Pb6O(BO3)3Br (space group Pbcm, No. 57) | r²SCAN+rVV10 | net moment 0.00 μB per atom
MgCdSe2 (space group P-4m2, No. 115), Sb incorporated on the Se sublattice | the study of a defect (r²SCAN+rVV10, along one configuration coordinate) | width of the defect's emission band at half its height, at 300 K 0.34 eV | defect's Huang-Rhys factor 15.1
AgCuHgGeS4 (space group I-4, No. 82) | r²SCAN+rVV10 | bulk modulus 73 GPa
CaRhIn (space group Pnma, No. 62) | r²SCAN+rVV10 | elongation of the equilibrium shape 1.03 | flatness of the equilibrium shape 1.06 | share of the equilibrium shape on its main form of face 24 % | mean surface energy of the equilibrium shape 1.16 J/m² | formation energy of a 5 nm particle -0.402 eV per atom | sphericity of the equilibrium shape 0.96
BaAgZn (space group P-6m2, No. 187) | r2SCAN meta-GGA | density 5.93 g/cm³ | energy above competing phases 19 meV/atom | cohesive energy 2.37 eV/atom | states at Fermi level 0.68 per eV per atom
CaNi2Al3 (space group P6/mmm, No. 191) | r2SCAN meta-GGA | calculated band gap 0.00 eV
Sc5Sb2Te (space group Pnma, No. 62) | r²SCAN+rVV10 | density 5.42 g/cm³ | energy above competing phases 10 meV/atom | cohesive energy 4.66 eV/atom | states at Fermi level 0.69 per eV per atom
Sn3GeO8 (space group Immm, No. 71), Br in an interstitial position | r²SCAN, against HSE06's band edges | defect's donor level, below the conduction-band bottom 0.67 eV | defect's deepest level, from the nearer band edge 1.43 eV
c-TiS2 | HSE06 hybrid DFT | calculated band gap 0.25 eV [experimental value: TiS2 (C6 (CdI2 type), P-3m1): optical gap 0.7 eV (298 K, near-stoichiometric, slightly Ti-rich)]
ScF (space group Fm-3m), no spin | r2SCAN meta-GGA | volume 13.6 Å³ per atom
Sc11Cu4Al9 (space group Cmmm, No. 65) | r2SCAN meta-GGA | net moment 0.00 μB per atom
Mg2As2O7 (space group C2, No. 5) | HSE06 hybrid DFT | calculated least direct gap 5.52 eV | calculated band gap with spin-orbit coupling 5.52 eV
Sr3Si2As4 (space group C2/c) | r2SCAN meta-GGA | bulk modulus 46 GPa
HfV2O6 (space group P4_2/mnm, No. 136), (110) slab, on: cation | r²SCAN+U | adsorption energy of NH3 on a metal or metalloid ion -1.29 eV
YSb3S6 (space group P2_1/m, No. 11) | HSE06 hybrid DFT | calculated band gap 1.51 eV
TlHo3Te2 (space group Immm, No. 71) | r²SCAN+rVV10 | volume 28.5 Å³ per atom
MgGa2SiN4 (space group I-42m) | DFT (PBEsol) | net moment 0.00 μB per atom
CuAl (space group Pm-3m, No. 221), (211) slab | r2SCAN meta-GGA | surface energy 0.98 J/m²
WRh2Zn (space group P4/mmm, No. 123) | r2SCAN meta-GGA | bulk modulus 241 GPa
Mg13Ag3 (space group P-6m2, No. 187) | r2SCAN meta-GGA | energy of formation -0.08 eV per atom
Ni4PdPt3 (space group P4/mmm, No. 123), (112) slab | r2SCAN meta-GGA | adsorption energy of whole H2 in r2SCAN -0.23 eV
RbBC4N4 (space group I41/a) | r²SCAN+rVV10 | volume 19.9 Å³ per atom
Mg(NO3)2 (space group Pa-3, No. 205) | r2SCAN meta-GGA | bulk modulus 42 GPa
Ca3Ni2Sn7 (space group Cmmm, No. 65) | r2SCAN meta-GGA | volume 24.1 Å³ per atom
MnP-type PtGe (space group Pnma), (011) surface | r2SCAN meta-GGA | work function 4.80 eV
Nb2WSe2S4 (space group Cm, No. 8) | r²SCAN+D4 | barrier to sliding 1.75 meV/Å² | barrier to sliding, at the harder gap if there are two 1.75 meV/Å²
Fe7Pt6 (space group R-3m, No. 166) | r2SCAN meta-GGA | net moment 1.71 μB per atom
Li2Ti4O9 (space group P-3c1, No. 165), (10-14) slab | r2SCAN meta-GGA (remark: may be polar) | surface energy 1.18 J/m²
HfTaRe (space group Imma, No. 74), (121) slab | r2SCAN meta-GGA | surface energy 2.97 J/m²
Pb5Bi2Se8 (space group P-3m1, No. 164) | r²SCAN+rVV10 | bulk modulus 44 GPa
Zr2TiN (space group Immm, No. 71), Cl in an interstitial position | r2SCAN meta-GGA | binding energy of one added Cl atom 0.67 eV | volume that one added Cl atom takes up 12.2 Å³ | change of the cell's net moment with one Cl atom added 0.00 μB
L12 MnNi3 (space group Pm-3m, No. 221) | r²SCAN+rVV10 | bulk modulus 198 GPa